We ran GGA-PBEsol on Ti₃NbAl₂N₂ [P3m1] and found that its enthalpy of formation is -1.20 eV/atom.
We ran r2SCAN+D3(BJ) on C₇H₅As [Pc] and found that its enthalpy of formation is 0.26 eV/atom.
We ran SCAN on ZrWSn₂S₈ [C2/m] (remark: doubtful: it includes the strain energy of another functional's geometry) and found that its enthalpy of formation is -0.73 eV/atom.
When La₂MnIr₄As₃ [P-4m2] is calculated with LDA (remark: not the ground state; doubtful: it includes the strain energy of another functional's geometry), the enthalpy of formation is -0.67 eV/atom.
We ran GAM on Na₂H₄InO₄F [P4/nmm] and found that its enthalpy of formation is -1.39 eV/atom.
When Mn4BC [P4/mbm] is calculated with r²SCAN, the enthalpy of formation is 0.14 eV/atom.
When Na₂LiCa₆N₃Se₃ [C2/m] is calculated with GGA-PBEsol, the enthalpy of formation is -1.16 eV/atom.
When TaNb₂S₃Se₃ [P3m1] is calculated with r2SCAN+D3(BJ), the enthalpy of formation is -1.09 eV/atom.
When Ag₃Rh₃Ni₆Al₄ [Cm] is calculated with vdW-DF2 (remark: doubtful: it includes the strain energy of another functional's geometry), the enthalpy of formation is -0.16 eV/atom.
When In₂Al₄As₅Bi [P3m1] is calculated with SOGGA, the enthalpy of formation is -0.15 eV/atom.
When Mo4AgGeC2 [P-6m2] is calculated with RPA@r2SCAN, the enthalpy of formation is 0.04 eV/atom.
When Sr₂FeNbO₆ (strontium iron niobate) [I4/m] is calculated with vdW-DF2 (remark: not the ground state), the enthalpy of formation is -2.98 eV/atom.
We ran r²SCAN on V₃WSi₂C₆ [P3m1] (P3m1 configuration, 8% heteroatomic pairs) (remark: doubtful: it includes the strain energy of another functional's geometry) and found that its enthalpy of formation is 0.05 eV/atom.
When Zr2NbB6 [R-3m] is calculated with LAK (remark: doubtful: it includes the strain energy of another functional's geometry), the enthalpy of formation is -0.93 eV/atom.
We ran GGA-PBEsol on Mg₃GaSn₄ [Pmmm] and found that its enthalpy of formation is -0.12 eV/atom.
When cubic yttrium oxide is calculated with LDA (remark: doubtful: it includes the strain energy of another functional's geometry), the enthalpy of formation is -3.94 eV/atom. Experimentally, Y2O3 (Ia-3) has a formation enthalpy of -1905.3 kJ/mol, or -3.9494 eV/atom (298 K).
When BiSeBr [P3m1] is calculated with r2SCAN+rVV10, the enthalpy of formation is -0.73 eV/atom.
When Ba₂NiPtO₆ [P3m1] is calculated with WC (remark: doubtful: it includes the strain energy of another functional's geometry), the enthalpy of formation is -1.66 eV/atom.
We ran MACE-MPA-0 (machine-learned potential) on ScMn₂Ge₄ [I4/mmm] and found that its enthalpy of formation is -0.17 eV/atom.
When Na2TaNbO6 [Imm2] is calculated with r2SCAN+rVV10 (remark: doubtful: it includes the strain energy of another functional's geometry), the enthalpy of formation is -2.80 eV/atom.
We ran r²SCAN on Sr₃Mg₂Ag₂As₄ [P-3m1] and found that its enthalpy of formation is -1.03 eV/atom.
We ran r²SCAN on Cd₃HgS₂Se₂ [R3m] and found that its enthalpy of formation is -0.62 eV/atom.
When Ni₂ZnSi₂ [C2/m] is calculated with LDA, the enthalpy of formation is -0.32 eV/atom.
When Li5HCl4 [I4/mmm] is calculated with GGA-PBEsol, the enthalpy of formation is -1.54 eV/atom.
We ran r2SCAN+SOC on Ta₃Au₃Zn₃Al₂Ga [P-1] (remark: doubtful: it includes the strain energy of another functional's geometry) and found that its enthalpy of formation is -0.21 eV/atom.
When HfPtNi₄ [F-43m] is calculated with optB88-vdW (remark: doubtful: it includes the strain energy of another functional's geometry), the enthalpy of formation is -0.53 eV/atom.
When Hf₂RuPdP₂ [Ama2] is calculated with HSE06, the enthalpy of formation is -0.97 eV/atom.
When SiH₄ (silane) [I-43m] is calculated with r2SCAN+D3(BJ), the enthalpy of formation is 0.00 eV/atom.
We ran GGA-PBEsol on ScTaZn₄ [P6₃mc] and found that its enthalpy of formation is -0.13 eV/atom.
When Ca₂VO₄ [Pbam] (spin-polarized, FM) is calculated with rMS-RPBEl (remark: doubtful: it includes the strain energy of another functional's geometry), the enthalpy of formation is -2.62 eV/atom.
We ran GGA-PBEsol on Pb₄Te₂SSe [Cm] and found that its enthalpy of formation is -0.32 eV/atom.
When NpSb (neptunium antimonide) [P4/mmm] is calculated with rVV10, the enthalpy of formation is -0.36 eV/atom.